Calculated properties

r2SCAN with a full core hole predicts that a hydroxyl's O at interstitial H (charge +1) in amorphous Ga-Zn mixed oxide with a molar Ga-to-Zn ratio of 1:1 (remark: such values missed their lab check; a learned potential made the glass; some sites include a lasting rearrangement of the glass) has an onset of the O K-edge absorption (where the cross-section reaches 0.25 Mb, with 1 eV broadening, calibrated to ZnO's measured peak, mean over the 9 sites where it's bonded to 1 Ga and 2 Zn) of 533.91 eV, an onset of the O K-edge absorption (where the cross-section reaches 0.25 Mb, with 1 eV broadening, calibrated to ZnO's measured peak, mean over the 5 sites where it's bonded to 3 Zn) of 533.76 eV, a centroid of the O K-edge absorption (over 528 to 548 eV, with 1 eV broadening, calibrated to ZnO's measured peak, mean over 32 sites) of 539.51 eV, a centroid of the O K-edge absorption (over 528 to 548 eV, with 1 eV broadening, calibrated to ZnO's measured peak, lowest of 32 sites) of 539.08 eV, a centroid of the O K-edge absorption (over 528 to 548 eV, with 1 eV broadening, calibrated to ZnO's measured peak, highest of 32 sites) of 540.07 eV and a scatter (1σ) of the centroid of the O K-edge absorption (over 32 sites) of 0.26 eV.
optB86b-vdW on r2SCAN geometries predicts that vanadium diffusing by the vacancy mechanism in HfB2 (hafnium diboride) (space group P6/mmm, No. 191) (substitutional on the Hf site, paired with a Hf vacancy, chemical potentials limited by the elemental phases or spontaneous vacancy formation, competing compounds neglected) (remark: the same calculation in r2SCAN missed its lab check; may not be converged with the cell's size; diffusion in real samples may be far faster) has an activation energy of diffusion with equilibrium vacancies (Hf-rich) of 10.39 eV and an activation energy of diffusion with equilibrium vacancies (B-rich) of 7.26 eV.
PBE0-D3(BJ) on r2SCAN+rVV10 geometries predicts that the reaction Sn-O + NH3 → Sn-NH2 + H-O of one molecule with one Sn-O bond in SnO2 (amorphous) (scission of one 2.04 Å bond chosen for its low-energy product, with 6 O around the attacked tin and 2 Sn subtending 141° at the leaving oxygen) (remark: the same calculation in r2SCAN+rVV10 missed its lab check on reaction energies; a learned potential made the glass; other bonds change too; the search is unsure in glasses with a metal) has a reaction energy (from the free gas and the empty glass, negative if favourable) of -1.02 eV.
PBEsol ΔSCF on r2SCAN+rVV10 geometries gives an F atom (bonded to C, and to Hf of the surface; F-C 1.48 Å, F-surface Hf 2.35 Å) of intact adsorbed hexafluorobutadiene on HfO2(001) (monoclinic, clean surface) (surface concentration Γ = 0.95 nm⁻²) (remark: its lab check passed, but had no case like this; the surface is metastable, as it has a lower form; at best metastable, as a reacted form is lower; a bond of the surface opens) a core-level F 1s binding energy (from the vacuum level of the adsorbate-free surface, calibrated to one measured line) of 692.39 eV.
DD-RSH-CAM predicts that the phosphorus interstitial in Bi3SbTe6 (space group R-3m, No. 166) (alloy with ordered site occupancies) (remark: a lower state may be missing; a charge may not be stable; a further charge may be stable; this method missed its lab check) has a highest stable charge of 3 e and a lowest stable charge of -1 e.
optB88-vdW//rev-vdW-DF2 predicts that the splitting of surface-bound CH3CH2OH into surface-bound CH3CH2O and one hydrogen adatom on ruthenium (0001) precovered with methylcyclopentadienyl at an areal density of 1.9 nm⁻² (slab area 1.59 × 10⁻¹⁴ cm² per cell) (remark: the same calculation in rev-vdW-DF2 missed its lab check on clean surfaces' barriers; any barrier to entering the layer is left out) has an energy of the transition state relative to the gas-phase reactant of -0.25 eV.
transition-state theory with Eckart tunneling on ωB97M-V//ωB97X-D3(BJ) predicts that the gas-phase ligand exchange TiF4 + SnCl4 → TiClF3 + SnCl3F (remark: not checked against measurements) has a log10 of the reaction probability per collision (100 °C, high-pressure limit) of -8.9, a log10 of the reaction probability per collision (200 °C, high-pressure limit) of -8.0, a log10 of the reaction probability per collision (300 °C, high-pressure limit) of -7.4 and a log10 of the reaction probability per collision (400 °C, high-pressure limit) of -7.0.
PBEsol ΔSCF on r2SCAN+rVV10 geometries gives a Co atom (in C5H5Co; bonded to 5 C, and to 4 Al of the surface) of the adsorbed product of the step CoCp2 → Co(C5H5)* + C5H5* on bare Al(111) (coverage 0.91 per nm²) (remark: not checked against measurements; the product may have lower forms; less sure for a transition metal in a compound) a core-level Co 2p3/2 binding-energy shift (relative to Co bonded to 7 C in gaseous CoCp(CO)2, after adding the adsorbate-free surface's work function) of -3.80 eV.
PBE0-D3(BJ)//ωB97X-D3(BJ) gives the gas-phase dissociative ionization e⁻ + ScEt2(OH) → ScEt2⁺ (rearranged) + OH + 2 e⁻ (remark: not checked against measurements) a thermochemical threshold energy at 0 K of 10.76 eV.
RPBE-D3//r2SCAN+rVV10 gives SiH3(NiPr2) on hydroxylated β-Ga2O3(010) with 5.8 nm⁻² terminal and 5.8 nm⁻² bridging OH (undissociated, 0.73 molecules/nm²) (remark: not checked against measurements) an adsorption energy (negative if bound) of -0.78 eV.
LC-ωPBE-D3(BJ)/SMD//B3LYP-D4 predicts that the Si(SiH3)3-H + HO2⁻ reaction (aqueous Si-H oxidation, cluster model of Si) (4 extra explicit H2O, [etchant] = 1 M, multistep oxidation pathway) (remark: this method missed its lab check; the change with temperature is unreliable) has a log10 of the Eyring rate per bond in s⁻¹ (80 °C, 1 mol/L of etchant) of -6.6.
HSE06 + transition-state theory with a kT/h prefactor predicts that a Si dangling bond (Si_2O≡Si•) near the interface of the HfO2/SiO2 stack with Si(001) (model 2) (0.5 Å into the Si from interface 1, the upper (001) face of Si against SiO2, total charge 0, reaction: Si• + HF → Si-F + H) (remark: one path at one site in one model; the released atom ends up bonded, not free; an end point may not be fully relaxed; the reactants have a lower arrangement; not checked against measurements) has a log10 of the zero-point-corrected forward rate per second (at 125 °C) of 2.0 and a log10 of the zero-point-corrected forward rate per second (at 400 °C) of 6.7.
r2SCAN+rVV10 predicts that a bilayer of H-WSTe (S-W-Te from the bottom) midway between AbA BaB and AbA CbC stacking (sites labeled bottom to top, uppercase for anions and lowercase for cations) (remark: not checked against measurements; rough, as the gap is nearly or fully closed) has an energy relative to AbA BaB stacking of 25.80 meV per unit cell, an interlayer spacing between the facing atomic planes of 3.475 Å and an electrostatic potential step (vacuum above minus below) of 2717.6 mV.
PBEsol+SOC + Landauer transport gives Ru impurity at the fcc Ir Σ9 (221)[1-10] symmetric tilt GB (substitutional at Ir site, 2.25 solute atoms/nm²) (remark: the same calculation in r2SCAN missed its lab check on pure metals' clean boundaries; may not be converged) a specific resistance added to the clean boundary's of 0.021 fΩ m², a specific resistance of 0.693 fΩ m², a mean electron reflection probability of 56.5 % and a Landauer conductance per area of 0.8149 ×10¹⁵ S/m².
r2SCAN with a full core hole predicts that an O atom (neighbours Ga at 1.92 Å (which has 4 O), Ga at 2.00 Å (5 O), In at 2.32 Å (6 O), In at 2.34 Å (6 O); 2.5 Å from the defect) at an O vacancy (charge +2; the missing O was bonded to 3 In and 1 Ga; nearest metals In at 2.0 Å, In at 2.0 Å, Ga at 2.2 Å, In at 2.6 Å and Ga at 3.7 Å) in amorphous In-Ga oxide (In:Ga = 3:1) (1 eV broadening, energy scale calibrated to ZnO's measured peak) (remark: not checked against measurements; a learned potential made the glass) has a peak cross-section of the O K-edge absorption (1st of 2 peaks) of 1.22 Mb and a peak cross-section of the O K-edge absorption (2nd of 2 peaks) of 0.80 Mb.
rev-vdW-DF2 gives the band of the bend of OH bonded to Hf and Si (one mode per cell) at the reacting site after the step O-HfCl3* + O → O-HfOCl2* + Cl (earlier: HfCl4 binds at O-H and loses Cl as HCl) on alpha-cristobalite SiO2 (101) surface carrying 4.9 × 10¹⁴ single silanols/cm² (computational cell 1.6 nm² in area) (remark: not checked against measurements; the product may have lower forms) an infrared intensity (per cell, field normal to the surface) of 190 km/mol.
rev-vdW-DF2 predicts that rhodium 3-mer on clean hexagonal La2O3(0001) (most stable structure located, not reacted with the substrate) (remark: the same calculation in r2SCAN+rVV10 missed its lab check) has a binding energy per atom against isolated adatoms (positive if bound) of 0.85 eV, an energy to detach one atom as an isolated adatom of 1.51 eV, an energy per atom relative to the bulk metal of 2.59 eV and a binding energy per atom against free atoms (positive if bound) of 3.52 eV.
DFT-r2SCAN predicts that cleavage on the (11-20) plane of IrAl3 (space group P63/mmc) (Na3As-type structure, cut between atomic planes 2.13 Å apart, with Ir and Al outermost on both sides) has a traction (at a rigid opening of 0.15 Å) of 14.3 GPa, a traction (at a rigid opening of 0.3 Å) of 21.8 GPa, a traction (at a rigid opening of 0.45 Å) of 24.9 GPa, a traction (at a rigid opening of 0.54 Å) of 25.3 GPa, a traction (at a rigid opening of 0.6 Å) of 25.1 GPa and a traction (at a rigid opening of 0.8 Å) of 22.9 GPa.
DD-PBE0 on HSE06 geometries gives an yttrium–nitrogen defect pair (Y_Ge–N_O) in alpha-quartz germanium oxide (space group P3121, No. 152) (charge 0, spin 1, about C1 symmetry, nucleus: O with 1 Ge at 1.71 Å and 1 Y at 2.09 Å, 2.82 Å from the atom with the most spin) an isotropic ¹⁷O hyperfine coupling a of -7.11 MHz, an axial ¹⁷O hyperfine coupling b (A∥ = a + 2b) of -2.45 MHz, a quadrupole coupling eQVzz/h of ¹⁷O of -5.98 MHz and a net spin on the atom (in its Voronoi cell) of 0.028 electrons.
RPBE on r2SCAN geometries gives molybdenum at the aluminum position in NbAl3 (niobium trialuminide) (space group I4/mmm, No. 139) (lowest-energy inequivalent site, rich limits bounded by the elemental phases or spontaneous vacancy formation, competing compounds not considered) (remark: not checked against measurements) a solution energy (Nb-rich, Mo from bulk Mo) of 1.38 eV and a solution energy (Al-rich, Mo from bulk Mo) of 1.94 eV.
transition-state theory with Eckart tunneling on PW6B95-D3(BJ)//ωB97X-D3(BJ) predicts that the protonolysis reaction Nb(CH3O)5(g) + HCl(g) → Nb(CH3O)4Cl(g) + CH3OH(g) (remark: the same calculation in ωB97M-V missed its lab check on rates; overstated, as the saddle lies below the reactants) has a log10 of the rate constant in cm³ molecule⁻¹ s⁻¹ (100 °C, high-pressure limit) of -11.1, a log10 of the rate constant in cm³ molecule⁻¹ s⁻¹ (200 °C, high-pressure limit) of -11.7, a log10 of the rate constant in cm³ molecule⁻¹ s⁻¹ (300 °C, high-pressure limit) of -12.1 and a log10 of the rate constant in cm³ molecule⁻¹ s⁻¹ (400 °C, high-pressure limit) of -12.3.
HSE06 (partly with r2SCAN force constants) + T-matrix and Boltzmann transport predicts that silver at the aluminum position in wurtzite aluminium nitride (space group P63mc, No. 186) (orientation-averaged, defect charge +1, spin moment 3 μ_B, concentration 1·10²⁰ cm⁻³, neglecting scattering by free electrons and holes) (remark: the same calculation in r2SCAN missed its lab check on dopants that give free carriers; the defect's scattering is probably a little low; leaves out scattering by the defect's spin or reorientation; from a small supercell, whose images affect the defect strongly) has a lattice thermal conductivity at 300 K (with only the defect's force-constant change) of 171 W/(m K).
DFT-r2SCAN predicts that antimony at the nickel position in Ni2Al3 (space group P-3m1, No. 164) has a Bader charge of Sb of -1.63 e, a magnetic moment of Sb of 0 μB, a relaxation volume of 17.8 Å³, a shortest Sb-Al distance of 2.58 Å and a shortest Sb-Ni distance of 2.68 Å.
G0W0@ωB97X-D3(BJ)//ωB97X-D3(BJ) gives gaseous GeH3(NEt2) (name: (diethylamino)germane) a binding energy of occupied level 7 (counted from the highest, with levels of like energy grouped) of 13.2 eV, a binding energy of occupied level 8 (counted from the highest, with levels of like energy grouped) of 13.7 eV, a binding energy of occupied level 9 (counted from the highest, with levels of like energy grouped) of 14.4 eV, a binding energy of occupied level 10 (counted from the highest, with levels of like energy grouped) of 15.6 eV, a binding energy of occupied level 11 (counted from the highest, with levels of like energy grouped) of 16.0 eV and a binding energy of occupied level 12 (counted from the highest, with levels of like energy grouped) of 17.8 eV.
DFT-PBEsol gives the band of the skeletal bend at N bonded to two C and two Mo (mixed with the rock of CH3 bonded to N; symmetric Mo-N stretch of N bonded to two C and two Mo; one mode per cell) at the reacting site before the step NMe2* → MeN=CH2* + H* (earlier: NMe2 is adsorbed alone) on adsorbate-free Mo(110) (computational cell 1.1 nm² in area) (remark: not checked against measurements) an infrared intensity (per cell, field normal to the surface) of 0.0 km/mol.
HSE06 on r2SCAN geometries gives Mg on Ga's site at the threading edge (a-type) dislocation in GaN (space group P63mc) (Burgers vector 1/3⟨11-20⟩, line along [0001], glide plane (1-100), core structure: 8 ring, one defect per 10.4 Å of line) (remark: not checked against measurements) a most stable charge state (at the core, Fermi level at mid-gap) of -1 e, a most stable charge state (in the bulk, Fermi level at mid-gap) of -1 e, a transition level above the bulk valence band (0/-1, at the core) of 0.75 eV and a transition level above the bulk valence band (0/-1, in the bulk) of 0.11 eV.
RPBE on rescaled r2SCAN geometries gives the phosphorus interstitial in Ta (tantalum metal) (space group Im-3m, No. 229) (ground-state configuration, P adjacent to 6 Ta, P2 gas as the P reservoir) (remark: not checked against measurements) a solution energy (without zero-point energy) of -0.35 eV and a solution energy (with zero-point energy from r2SCAN) of -0.30 eV.
DFT-r2SCAN gives ZnTe (F-43m) at 6.25% Sb occupancy of the Te site (1.1×10²¹ Sb atoms per cm³) (non-SOC calculation, ordered array of charge-neutral dopants, undoped r2SCAN+rVV10 cell parameters) (remark: not checked against measurements) a shift of the valence band edge on doping (aligned at the host's cores) of 0.237 eV, a spectral weight kept by the valence band edge of 87 %, a share of the valence band edge on Sb of 15 %, a shift of the conduction band edge on doping (aligned at the host's cores) of 0.125 eV, a spectral weight kept by the conduction band edge of 98 % and a share of the conduction band edge on Sb of 2.7 %.
PBEsol on HSE06 geometries predicts that Ta on Al's site in α-Al2O3 (space group R-3c) (charge -1, spin 3/2, about C3 symmetry, nucleus: Al with 6 O at 1.79 to 2.01 Å, 3.24 Å from the atom with the most spin, mean of 3 alike) (remark: the isotropic part lacks core polarization) has an isotropic ²⁷Al hyperfine coupling a of 5.55 MHz and an axial ²⁷Al hyperfine coupling b (A∥ = a + 2b) of 0.44 MHz.
LAK on r2SCAN geometries gives an H atom (of a hydroxyl; nearest O at 0.989 and 1.70 Å; its O has Ga at 1.87 Å (which has 4 O), In at 2.19 Å (6 O)) at interstitial H (charge -1; as a hydroxyl; nearest metals Ga at 2.5 Å, In at 2.7 Å, In at 2.8 Å, In at 3.0 Å and Ga at 3.0 Å) in amorphous In-Ga-Zn oxide (In:Ga:Zn = 2:3:1) (remark: such values missed their lab check, which had only other elements; a learned potential made the glass; it may ionize in a larger cell; metals trap two of the electrons, and in HSE06 such forms are almost never as stable as charge +1) a quadrupole coupling C_Q of ²H of 0.214 MHz and a field-gradient asymmetry η of 0.06.
ωB97M-V/SMD//B3LYP-D4 predicts that Ge(OH)3–OGe(OH)3 + H3O⁺(aq) (Ge–O acid hydrolysis, GeO2 cluster model) (associative pathway, 4 additional explicit waters, etchant concentration 1 mol/L) (remark: this method missed its lab check; probably too high, as the hydronium must stay beside the bond) has a Gibbs energy barrier at 25 °C (largest rise from the reactants or any minimum reached first) of 44.0 kJ/mol, a log10 of the Eyring rate per bond in s⁻¹ (25 °C, 1 mol/L of etchant) of 5.1 and a log10 of the second-order Eyring rate constant per bond in L mol⁻¹ s⁻¹ (25 °C, dilute limit) of 5.1.
LAK on r2SCAN geometries predicts that an O atom (bonded to 3 Ga at 1.91 to 1.94 Å) in amorphous In-Ga mixed oxide with a molar In-to-Ga ratio of 1:5 (defect-free, melt-quenched sample 8) (remark: such values missed their lab check; a learned potential made the glass) has a quadrupole coupling C_Q of ¹⁷O of 3.90 MHz.